crystal & case & theory & remark & result \\
\hline
initially bare monoclinic HfO2(-111), after replacing 1.5 O per nm² by 2 Cl each & reaction O(surface) + Cl2(g) → 2 Cl(surface) + 1/2 O2(g), 1.31 nm² cell & RPBE//r2SCAN+rVV10 & not checked against measurements & avg. reaction energy, zero to current coverage -0.69 eV \\
initially bare monoclinic ZrO2(-111), after replacing 5.3 O per nm² by 2 Br each & reaction O(surface) + 2 HBr(g) → 2 Br(surface) + H2O(g), 1.33 nm² cell & HSE06//r2SCAN+rVV10 & not checked against measurements; a rebuilt layer, which a real surface needn't reach & avg. reaction energy, zero to current coverage -0.71 eV; mean ΔE$_{rxn}$ from 3.0 nm⁻² up to this coverage 0.36 eV \\
initially bare Ge(100), with buckled dimers (p(2×2)), after adsorbing 1.6 Br per nm² & reaction 1/2 Br2(g) → Br(surface), 1.28 nm² cell & r2SCAN+rVV10 & this method missed its lab check on metals & avg. reaction energy, zero to current coverage -2.02 eV \\
Cl-substituted bixbyite In$_{2}$O$_{3}$(111) (initially bare, 5.1 O nm⁻² replaced, 2 Cl for each) & reaction O(surface) + Cl2(g) → 2 Cl(surface) + 1/2 O2(g), cell area 1.78 nm² & r2SCAN+rVV10 & not checked against measurements; a rebuilt layer, which a real surface needn't reach & avg. reaction energy, zero to current coverage -1.39 eV \\
hydroxylated anatase TiO$_{2}$(001) with a terminal OH coverage of 4.7 per nm², in which 1.6 OH per nm² have been replaced by Br & reaction OH(surface) + HBr(g) → Br(surface) + H2O(g), cell area 1.28 nm² & r2SCAN+rVV10 & not checked against measurements; a rebuilt layer, which a real surface needn't reach & avg. reaction energy, zero to current coverage -0.12 eV; mean ΔE$_{rxn}$ from 0.8 nm⁻² up to this coverage -0.14 eV \\
mixed H/F-terminated Si(110), made from the one-H-per-top-Si-atom surface by replacing 7.2 H per nm² with F & reaction H(surface) + HF(g) → F(surface) + H2(g), cell area 1.25 nm² & RPBE//r2SCAN+rVV10 & r2SCAN+rVV10 missed its lab check on metals & avg. reaction energy, zero to current coverage -0.78 eV; mean ΔE$_{rxn}$ from 4.8 nm⁻² up to this coverage -0.71 eV \\
initially bare Al(111), after adsorbing 4.8 O per nm² & reaction H2O(g) → O(surface) + H2(g), 0.83 nm² cell & rev-vdW-DF2//r2SCAN+rVV10 & r2SCAN+rVV10 missed its lab check & avg. reaction energy, zero to current coverage -2.20 eV \\
rearranged form of amorphous Si3N4 with F and NH, after replacing 1.7 N per nm² by 3 F each & reaction N(surface) + 3/2 F2(g) → 3 F(surface) + 1/2 N2(g), 1.16 nm² cell & rev-vdW-DF2//r2SCAN+rVV10 & not checked against measurements; a rebuilt layer, which a real surface needn't reach; its edge-sharing tetrahedra may be unusually reactive; one patch of a glass that a learned potential made & avg. reaction energy, zero to current coverage -11.26 eV \\
diamond(100)(2×1) + 23.7 O/nm², adsorbed on the bare symmetric-dimer surface & reaction 1/2 O2(g) → O(surface), cell area 1.01 nm² & r2SCAN+rVV10 & this method missed its lab check on metals; a rebuilt layer, which a real surface needn't reach; r2SCAN+rVV10's magnetism here may be an artefact & avg. reaction energy, zero to current coverage -2.57 eV; mean ΔE$_{rxn}$ from 15.8 nm⁻² up to this coverage -1.68 eV \\
α-cristobalite SiO$_{2}$(101) with 4.9 single silanols per nm², after replacing 2.5 OH per nm² by F & reaction OH(surface) + 1/2 F2(g) → F(surface) + 1/2 O2(g) + 1/2 H2(g), cell area 1.63 nm² & rev-vdW-DF2//r2SCAN+rVV10 & not checked against measurements & avg. reaction energy, zero to current coverage -0.60 eV \\
Ir(111), with a quarter layer of O in fcc hollows (2×2), after adsorbing 11.8 Cl per nm² & reaction HCl(g) → Cl(surface) + 1/2 H2(g), 1.02 nm² cell & rev-vdW-DF2//r2SCAN+rVV10 & r2SCAN+rVV10 missed its lab check; a rebuilt layer, which a real surface needn't reach; r2SCAN+rVV10's magnetism here may be an artefact & avg. reaction energy, zero to current coverage -0.12 eV \\
InP(110) surface carrying 12.2 adsorbed fluorine atoms per nm², with no adsorbates beforehand & reaction HF(g) → F(surface) + 1/2 H2(g), cell area 1.47 nm² & rev-vdW-DF2//r2SCAN+rVV10 & r2SCAN+rVV10 missed its lab check on metals; a rebuilt layer, which a real surface needn't reach & avg. reaction energy, zero to current coverage -0.57 eV \\
S/Cu(111) with 6.1 S atoms nm⁻² adsorbed on the originally clean surface & reaction H2S(g) → S(surface) + H2(g), cell area 0.66 nm² & RPBE//r2SCAN+rVV10 & r2SCAN+rVV10 missed its lab check & avg. reaction energy, zero to current coverage -0.61 eV \\
initially bare GaN(10-10), after adsorbing 2.0 HF per nm² & reaction HF(g) → HF(surface, split or whole), 0.99 nm² cell & rev-vdW-DF2//r2SCAN+rVV10 & not checked against measurements & avg. reaction energy, zero to current coverage -2.75 eV; mean ΔE$_{rxn}$ from 1.0 nm⁻² up to this coverage -2.98 eV \\
NiAl(110) surface carrying 4.3 adsorbed chlorine atoms per nm², with no adsorbates beforehand & reaction Cl(g) → Cl(surface), cell area 0.92 nm² & r2SCAN+rVV10 & this method missed its lab check & avg. reaction energy, zero to current coverage -3.45 eV \\
slab of Si$_{0.5}$Ge$_{0.5}$(100)-(2×1) with each dimer atom's dangling bond saturated by one H and a further 3.3 O atoms adsorbed per nm² & reaction 1/2 O2(g) → O(surface), cell area 1.23 nm² & r2SCAN+rVV10 & this method missed its lab check on metals; a rebuilt layer, which a real surface needn't reach; one random arrangement of the alloy & avg. reaction energy, zero to current coverage -3.86 eV; mean ΔE$_{rxn}$ from 1.6 nm⁻² up to this coverage -4.03 eV \\
α-Al$_{2}$O$_{3}$(0001) following HBr adsorption on the bare surface to θ = 0.7 nm⁻² & reaction HBr(g) → HBr(surface, split or whole), cell area 1.37 nm² & RPBE//r2SCAN+rVV10 & not checked against measurements & avg. reaction energy, zero to current coverage -1.79 eV \\
rearranged form of bare β-Ga2O3(010), after adsorbing 14.6 H per nm² & reaction H(g) → H(surface), 1.37 nm² cell & r2SCAN+rVV10 & not checked against measurements; a rebuilt layer, which a real surface needn't reach & avg. reaction energy, zero to current coverage -2.76 eV \\
slab of Mo(110) with preadsorbed O (0.50 ML, 2×1 pattern, threefold hollow positions) and 14.3 Cl atoms subsequently adsorbed per nm² & reaction 1/2 Cl2(g) → Cl(surface), cell area 1.12 nm² & RPBE//r2SCAN+rVV10 & r2SCAN+rVV10 missed its lab check; a rebuilt layer, which a real surface needn't reach & avg. reaction energy, zero to current coverage -1.12 eV; mean ΔE$_{rxn}$ from 10.7 nm⁻² up to this coverage -0.93 eV \\
MoS$_{2}$ monolayer with an F adatom density of 2.9 nm⁻² & reaction 1/2 F2(g) → F(surface), cell area 1.40 nm² & r2SCAN+rVV10 & not checked against measurements; a rebuilt layer, which a real surface needn't reach; its electronic state is in doubt & avg. reaction energy, zero to current coverage -1.36 eV; mean ΔE$_{rxn}$ from 1.4 nm⁻² up to this coverage -1.78 eV \\
initially bare amorphous InGaZnO4, after replacing 1.7 O per nm² by 2 Cl each & reaction O(surface) + 2 HCl(g) → 2 Cl(surface) + H2O(g), 1.16 nm² cell & r2SCAN+rVV10 & not checked against measurements; one patch of a glass that a learned potential made & avg. reaction energy, zero to current coverage -2.86 eV; mean ΔE$_{rxn}$ from 0.9 nm⁻² up to this coverage -2.67 eV \\
HF-exposed hydroxylated wurtzite ZnO(0001) surface (initially 5.6 bridging OH per nm², 1.8 HF per nm² adsorbed) & reaction HF(g) → HF(surface, split or whole), cell area 1.08 nm² & r2SCAN+rVV10 & not checked against measurements; a rebuilt layer, which a real surface needn't reach; the polar slab has an unscreened field & avg. reaction energy, zero to current coverage -1.81 eV; mean ΔE$_{rxn}$ from 0.9 nm⁻² up to this coverage -1.83 eV \\
AlN(10-10), with one OH on each top Al and one H on each top N, after replacing 1.1 OH per nm² by F & reaction OH(surface) + HF(g) → F(surface) + H2O(g), 0.93 nm² cell & HSE06//r2SCAN+rVV10 & not checked against measurements; the starting surface has a lower form & avg. reaction energy, zero to current coverage -0.46 eV \\
initially bare NiSi(010) surface (Pnma, shortest axis b) at an adsorbed Br coverage of 7.1 nm⁻² & reaction 1/2 Br2(g) → Br(surface), cell area 1.13 nm² & RPBE//r2SCAN+rVV10 & not checked against measurements; a rebuilt layer, which a real surface needn't reach; the starting surface has a lower form & avg. reaction energy, zero to current coverage -1.17 eV; mean ΔE$_{rxn}$ from 3.5 nm⁻² up to this coverage -0.82 eV \\